Computed values

According to r2SCAN+rVV10, MoSeS (Cm) has an energy of formation of -0.87 eV/atom.
At the r2SCAN meta-GGA level, Heusler CuAuZn₂ shows a least plasma energy over polarisations of 9.39 eV, a share of sunlight that a flat surface absorbs of 18 %, a plasmonic quality −ε1/ε2 at 633 nm of 7.10, a reflectance at 633 nm of 93 % and a transmittance of daylight through a film 10 nm thick of 57 %.
According to r2SCAN meta-GGA, HfZrBI2 (P3m1) (wavelength: 633, thickness: 10) has a yellowness b* of -4, a chroma C* of 13, a share of sunlight that a flat surface absorbs of 65 %, a share of daylight that a film 10 nm thick passes of 70 % and a width of the hyperbolic range of photon energy of 0.61 eV.
According to HSE06, of the electrons alone, at long wavelengths, TlTaF₆ (R-3) has a birefringence of 0.012 and a refractive index of 1.495.
According to HSE06 hybrid DFT, LiNbTeS (R3m) has a computed least direct gap of 1.59 eV.
At the r2SCAN meta-GGA level, TlSr2NbO6 (R-3) shows a mean electron mass of 0.45 m_e.
According to r2SCAN meta-GGA, InHfF₇ (Amm2) has an electronic permittivity of 2.12, a lowest optical vibration at Γ of 27 cm⁻¹ and a highest vibration at Γ, with the longitudinal shift of 623 cm⁻¹.
At the r2SCAN+rVV10 level, SeSBr₂ (Cc) shows a density of 3.83 g/cm³, an energy above competing phases of 41 meV/atom and a cohesive energy of 2.24 eV/atom.
At the DFT (PBEsol) level, Pr₂ScRhO₆ (P2₁/c) shows a static permittivity of 20.1.
At the r2SCAN, harmonic level, MgCo2B2 (I4/mmm) shows a lowest optical phonon at Γ (negative if imaginary) by r2SCAN of 241 cm⁻¹, a highest phonon at Γ without the LO shift by r2SCAN of 579 cm⁻¹, a lowest phonon among the waves that double the cell (negative if imaginary) by r2SCAN of 125 cm⁻¹, a most imaginary phonon (negative, or 0 if there is none) by r2SCAN of 0 cm⁻¹, a top of the phonon spectrum by r2SCAN of 621 cm⁻¹ and a mean phonon frequency by r2SCAN of 371 cm⁻¹.
At the mBJ level, Cs₂AlH₅ (I4mm) shows a computed excess of the least direct gap over the band gap in mBJ of 0.00 eV.
According to r2SCAN+rVV10, from the Fermi surface, MgRhH (P4/mmm) has a mean plasma frequency of 5.94 eV.
According to HSE06 with spin-orbit coupling, K₃SbS₄ (I-43m) has an excess of the least direct gap over the band gap by HSE06 with spin-orbit coupling of 0.08 eV and a narrowing of HSE06's band gap by spin-orbit coupling of 0.01 eV.
At the r2SCAN meta-GGA level, LiCoNbSe4 (R3m) shows a volume of 19.0 Å³/atom.
According to r2SCAN+rVV10, Cs₂Pb₃Te₃Cl₂ (I4/mmm) has a net moment of 0.00 μB/atom.
According to r2SCAN meta-GGA, ScAlGe (Cmcm) has a volume of 17.9 Å³/atom.